Computed values

Formula; Symmetry; Case; Method; Remark; Result; measured
monoclinic intermetallic RuIrNi3Al5; Cm, no. 8; -; PBEsol; -; volume 13.4 Å3/atom; -
orthorhombic tantalum selenide (Ta2Se5); Pmmn, no. 59; biaxial ε∥ = -1%, (001) plane; r2SCAN+D3(BJ); -; volume 31.6 Å3/atom; -
monoclinic intermetallic Ni3PdSn3; Cm, no. 8; -; HSE06; -; volume 16.4 Å3/atom; -
cubic intermetallic VRh3; Pm-3m, no. 221; biaxial ε∥ = -0.8%, (001) plane; MS-PBEl; doubtful: the average over energy may be far from the value at the Fermi level itself, and can even change the other way; average DOS within approximately ±0.2 eV of the Fermi level 0.503 states/eV per atom; -
trigonal palladium thallium fluoride (PdTl2F6); P-3m1, no. 164; -; LDA; -; "C13 40.50 GPa; C33 64.87 GPa; C44 23.01 GPa; ν_VRH 0.335; polycrystalline longitudinal elastic wave velocity vl 3.079 km s⁻¹; S-wave velocity of the polycrystalline material 1.535 km s⁻¹"; -
tetragonal manganese ruthenium silicide (MnRu4Si3); I4/mmm, no. 139; -; r2SCAN; -; "polycrystalline longitudinal elastic wave velocity vl 6.974 km s⁻¹; S-wave velocity of the polycrystalline material 3.790 km s⁻¹; Debye characteristic temperature from elastic data 541.7 K"; -
orthorhombic intermetallic SrAg2Pt; Cmcm, no. 63; in the SrMg2Pt lattice; HSE06; -; average DOS within approximately ±0.2 eV of the Fermi level 0.307 states/eV per atom; -
monoclinic ordered Mg0.25Zn0.75Se; Cm, no. 8; Cm ordering, 42% unlike pairs; BLYP+U+D4; -; volume 23.9 Å3/atom; -
orthorhombic intermetallic FeIr2; Fmmm, no. 69; -; GAM; -; volume 13.8 Å3/atom; -
monoclinic barium tin telluride (Ba2SnTe3); C2/c, no. 15; biaxial ε∥ = +0.75%, (001) plane; B1WC; -; computed electronic band gap 2.46 eV; -
3R graphite (carbon); -; uniaxial strain ε = +0.5% along [11-20]; rev-vdW-DF2; -; "optical reflectance for 589 nm light 28.18 %; RI at 589 nm 2.579; optical extinction coefficient at a wavelength of 589 nm 1.247; RI at 193 nm 0.947; optical extinction coefficient at a wavelength of 193 nm 0.416"; unstrained C (diamond, Fd-3m): refractive index 2.4 (293 K)
tetragonal intermetallic CrPd3; I4/mmm, no. 139; biaxial ε∥ = -2.4%, (001) plane; rMS-RPBEl; -; magnetic moment 0.81 μ_B/atom; -
tetragonal NiZrGeAs; P4/nmm, no. 129; at 2 GPa; MACE-MPA-0 (machine-learned potential); -; volume 16.1 Å3/atom; -
monoclinic yttrium oxide (Y5O7); C2/m, no. 12; uniaxial strain ∥ [010]: +4.5%, transverse dimensions constant; HSE06; -; computed electronic band gap 0.00 eV; -
CdGaAlSe3Te; P1; -; PET-MAD-S 1.6 (machine-learned potential); -; bulk modulus B 35 GPa; -
zinc aluminate spinel; -; biaxial ε∥ = +3.6%, (111) plane; PET-MAD-S 1.6 (machine-learned potential); -; "ΔE vs. the undeformed cell 30.85 meV atom⁻¹; half-trace of the in-plane stress tensor (compression negative) 13.85 GPa"; -
tetragonal strontium zirconium antimonide (SrZrSb); I4/mmm, no. 139; -; r2SCAN; -; volume 29.8 Å3/atom; -
orthorhombic titanium vanadium carbide (TiV2C2); Immm, no. 71; -; r2SCAN-L; -; average DOS within approximately ±0.2 eV of the Fermi level 0.415 states/eV per atom; -
monoclinic C7H12Cl6N6O6; C2, no. 5; -; HSE06+D3(BJ); -; minimum optical phonon frequency ω_min at the Γ point (imaginary modes negative) 38.48 1/cm; -
PtPd2Cu6; C2/m; -; r2SCAN; -; average DOS within approximately ±0.2 eV of the Fermi level 0.305 states/eV per atom; -
monoclinic SnCd7Se4Te4; Pm, no. 6; in the SnGe7Se4Te4 lattice; r2SCAN+rVV10; -; "average nearest-neighbor distance ⟨dNN⟩ 2.795 Å; ⟨dNN⟩ (Cd site, 3-fold coordination) 2.856 Å"; -
Cs2Hg2Br2I3Cl; Pm; +1.6% uniaxial strain along [001], other dimensions held; GW (G0W0 from HSE06); doubtful: the cell may not be fully relaxed; computed lowest direct bandgap 4.358 eV; -
CoRh4; I4/m; -; optB88-vdW; doubtful: it includes the strain energy of another functional's geometry; formation energy 0.04 eV/atom; -
rhombohedral intermetallic NiCu3Al3; R3m, no. 160; -; MACE-MPA-0 (machine-learned potential); -; "C44 46.92 GPa; ν_VRH 0.336; polycrystalline longitudinal elastic wave velocity vl 5.467 km s⁻¹; S-wave velocity of the polycrystalline material 2.720 km s⁻¹; Debye characteristic temperature from elastic data 383.3 K"; -
rocksaline MgWN2; -; -; TASK; -; hole conductivity effective mass (directional harmonic mean) 0.357 mₑ; -
tetragonal intermetallic PdPt4Ni3; I4/mmm, no. 139; biaxial ε∥ = +0.5%, (110) plane; HSE06; -; computed electronic band gap 0.00 eV; -
monoclinic intermetallic BaPdSn2; C2/c, no. 15; -; r2SCAN; -; "density ρ 7.108 g/cm³; average nearest-neighbor distance ⟨dNN⟩ 2.848 Å; cell parameter a 6.675 Å; lattice parameter b 12.06 Å; cell length c 6.243 Å; β (conventional cell) 116.5 deg"; -
rhombohedral LaMgPO; R-3m, no. 166; -; B3LYP; -; computed lowest direct bandgap 3.601 eV; -
tetragonal intermetallic WPd2Ag; P4/mmm, no. 123; at 16 GPa; HSE06; -; computed electronic band gap 0.00 eV; -
tetragonal CdPbSeTe; P4/nmm, no. 129; in the CdHgSeTe lattice; r2SCAN; -; computed electronic band gap 0.00 eV; -
orthorhombic intermetallic W2Pd3Pt3; C222, no. 21; -; HSE06; -; volume 14.8 Å3/atom; -
RbNa2MnO4; I-4; -; HSE06; -; formation energy -1.51 eV/atom; -